Calculated properties

Formula, Space group, Case, Method, Energy of substitution [eV]
Ga₂Al₂N₃P, "P3m1, #156", "S_{P}, on 1 of 4 sublattice sites", PET-OMat-S (machine-learned potential), -0.95
GeSi₅N₈, "I-4, #82", "Sb_{Si} (site 2 of 2), on 1 of 10 sublattice sites", SevenNet-0 (machine-learned potential), 4.43
4H-silicon carbide, -, "Bi_{Si} (site 2 of 2), on 1 of 16 sublattice sites", r2SCAN, 6.97
Cu3Sn, P63/mmc, "Bi substituting for Sn, 1 in 6", PET-OMAD-S (machine-learned potential), 0.77